Simulation summary

At the r2SCAN level, a neutral missing silicon atom (site 4 of 8) in SnGe3Si8 (P1) (supercell size: 24 atoms) shows an avg. 1NN radial relaxation around the defect (+ outward, − inward) of -0.017 Å and a maximum atomic displacement in the host lattice of 0.231 Å. At the PBEsol level, a neutral missing indium atom in Na3In (I4/mmm) (supercell size: 32 atoms) shows an avg. 1NN radial relaxation around the defect (+ outward, − inward) of 0.064 Å and a maximum atomic displacement in the host lattice of 0.090 Å. At the PBEsol level, a neutral missing oxygen atom (site 5 of 8) in ordered Zr0.25Ti0.75O2 (Pm) (supercell size: 24 atoms) shows an avg. 1NN radial relaxation around the defect (+ outward, − inward) of -0.041 Å and a maximum atomic displacement in the host lattice of 0.358 Å. At the r2SCAN level, a neutral missing carbon atom in ZrNbCN (R3m) (supercell size: 28 atoms) shows an avg. 1NN radial relaxation around the defect (+ outward, − inward) of 0.113 Å and a maximum atomic displacement in the host lattice of 0.131 Å. According to PBE, a neutral missing molybdenum atom in ordered W0.75Mo0.25 (Cmmm) (supercell size: 36 atoms) has an avg. 1NN radial relaxation around the defect (+ outward, − inward) of -0.009 Å and a maximum atomic displacement in the host lattice of 0.023 Å. At the PBE+D3(BJ) level, a neutral niobium antisite on the tungsten site (next to 3 S and 3 Se) in ordered NbWS2.5Se1.5 (P3m1) (supercell size: 48 atoms) shows an avg. 1NN radial relaxation around the defect (+ outward, − inward) of 0.028 Å and a maximum atomic displacement in the host lattice of 0.040 Å. According to PBE, a neutral missing tantalum atom in half-Heusler TaCoSb (supercell size: 24 atoms) has an avg. 1NN radial relaxation around the defect (+ outward, − inward) of 0.144 Å and a maximum atomic displacement in the host lattice of 0.144 Å. At the PBE level, a neutral Ga vacancy in LaYAlGaO6 (R3) (40-atom cell) shows an avg. 1NN radial relaxation around the defect (+ outward, − inward) of 0.121 Å and a maximum atomic displacement in the host lattice of 0.318 Å. According to PBEsol, a neutral missing zirconium atom in ZrSe2 (Pca2_1) (supercell size: 24 atoms) has an avg. 1NN radial relaxation around the defect (+ outward, − inward) of 0.129 Å and a maximum atomic displacement in the host lattice of 0.654 Å. According to PBE+D3(BJ), a neutral missing magnesium atom in MgSn2O3 (P2_1/m) (supercell size: 24 atoms) has an avg. 1NN radial relaxation around the defect (+ outward, − inward) of 0.193 Å and a maximum atomic displacement in the host lattice of 0.740 Å. At the PBE level, a neutral cobalt antisite on the niobium site in C15 NbCo2 (supercell size: 24 atoms) shows an avg. 1NN radial relaxation around the defect (+ outward, − inward) of -0.048 Å and a maximum atomic displacement in the host lattice of 0.198 Å. According to PBE, a neutral missing germanium atom (4-fold site) in gamma-Ge3N4 (supercell size: 28 atoms) has an avg. 1NN radial relaxation around the defect (+ outward, − inward) of 0.293 Å and a maximum atomic displacement in the host lattice of 0.303 Å.